Computed values

Task: estimate the PBEsol result for Li₆AsSb in P6̄m2, hexagonal.
Answer: lattice constant a 4.497 Å and c-axis lattice parameter 8.003 Å

Q: What does r²SCAN give for the (100) face of NiZnLaGe₂ in I4̄m2, tetragonal (4.1 Å thick)?
A: The electronic DOS in a window of about ±0.2 eV centered on the Fermi energy is 0.373 states/eV per atom.

Task: estimate the PBEsol result for a neutral Zn vacancy (V_Zn) in Zn₂CdMgO₄ in P4̄2m, tetragonal (32-site supercell).
Answer: total spin magnetic moment of the cell 1.927 μB and highest spin magnetic moment among all atomic sites 0.234 μB

Task: estimate the BEEF-vdW result for SnAg₂BeS₄ in I4̄, tetragonal.
Answer: mean atomic volume 22.1 Å^3/atom